Calculated properties

Within HSE06 ΔSCF on r²SCAN+rVV10 geometries, an F atom (bonded to Si) of intact adsorbed SiF4 on hydroxylated monoclinic ZrO2(-111), with 4.5 bridging OH per nm² (coverage 0.75 per nm²) (remark: not checked against measurements; a bond of the surface opens) is found to have a F 1s XPS chemical shift referenced to the F atom bonded to Si in the free SiF4 molecule of -4.52 eV. An F atom (bonded to Al of the surface) of reacted CF2 (split into CF (on Al and O) and F (on Al)) on Al2O3 (amorphous, bare surface) (coverage 0.90 per nm²) was studied in r²SCAN ΔSCF on r²SCAN+rVV10 geometries (remark: not checked against measurements; one small patch, and a learned potential made the glass; other products may be lower), where its F 1s XPS chemical shift referenced to the F atom bonded to C in the free CF2 molecule equals -5.24 eV, its initial-state contribution to the F 1s core-level shift relative to F bonded to C in gas-phase CF2 equals -4.08 eV and its final-state effect on the F 1s core-electron binding energy shift from F bonded to C in gaseous CF2 equals -1.16 eV. An F atom (bonded to B; one of 3 alike) of intact adsorbed BF3 on hydroxylated anatase TiO2(001), with 4.7 terminal OH per nm² (coverage 0.78 per nm²) was studied in r²SCAN ΔSCF on r²SCAN+rVV10 geometries (remark: not checked against measurements; the real surface's full reconstruction is left out), where its F 1s XPS chemical shift referenced to the F atom bonded to B in the free BF3 molecule equals -3.72 eV, its initial-state contribution to the F 1s core-level shift relative to F bonded to B in gas-phase BF3 equals -1.99 eV and its final-state effect on the F 1s core-electron binding energy shift from F bonded to B in gaseous BF3 equals -1.73 eV. Within PBEsol ΔSCF on r²SCAN+rVV10 geometries, an F atom (bonded to Ta; F-Ta 1.88 Å) of intact adsorbed TaF5 on Ir(111) with one fcc-bound O atom per four top-layer Ir atoms (2×2 periodicity) (coverage 0.98 per nm²) (remark: not checked against measurements; a bond of the surface opens) is found to have a ΔEB(F 1s) + Φ(adsorbate-free surface), relative to the average over 5 F bonded to Ta in gaseous TaF5 of -3.77 eV. Within RPBE ΔSCF on r²SCAN+rVV10 geometries, an F atom (bonded to W; F-W 1.87 Å) of intact adsorbed WF6 on bare (110)-oriented tungsten surface (coverage 0.88 per nm²) (remark: not checked against measurements; at best metastable, as a reacted form is lower; a charge-transfer final state, so the main line may lie higher) is found to have a BE(F 1s) + Φ(adsorbate-free surface) − BE(F 1s, F bonded to W in WF6 gas) of -4.53 eV. Within PBEsol ΔSCF on r²SCAN+rVV10 geometries, an F atom (bonded to Ge of the surface; F-surface Ge 1.74 Å) of reacted ClF3 (split into ClF (with no bond to the surface) and 2 × F (on Ge)) on Ge(100)-(2×1), with one OH and one H on each dimer, and every OH on the same side of the row (coverage 0.78 per nm²) (remark: not checked against measurements; other products may be lower) is found to have a F 1s chemical shift referenced to gas-phase ClF3, mean of 3 F bonded to Cl of -4.35 eV. An F atom (bonded to C; one of 6 alike) of intact adsorbed hexafluoroacetylacetone (enol) on clean In0.5Ga0.5As(110) slab (coverage 0.69 per nm²) was studied in PBEsol ΔSCF on r²SCAN+rVV10 geometries (remark: not checked against measurements; the alloy is an ordered stand-in), where its core-level F 1s binding-energy shift relative to F bonded to C in gaseous Hhfac, a mean over 6 such atoms equals -1.90 eV. An F atom (in C4F5; bonded to C, and to Hf of the surface) of reacted hexafluorobutadiene (split into C4F5 (on Hf and O) and F (on Hf)) on clean m-HfO2(-111) (coverage 0.76 per nm²) was studied in HSE06 ΔSCF on r²SCAN+rVV10 geometries (remark: not checked against measurements; other products may be lower), where its core-level F 1s binding-energy shift relative to F bonded to C in gaseous C4F6, F-C 1.35 Å equals -0.79 eV.